## Fe4GaTi3 (P4/mmm), +1.5% isotropic strain within the (001) plane
TM results
energy difference ΔE with respect to the unstrained lattice: 6.750 meV atom⁻¹
average in-plane stress (σxx + σyy)/2 (tensile > 0): 6.318 GPa

## C4Cl3CoO4Si (R3)
HSE06+D3 results
calculated Eg: 5.43 eV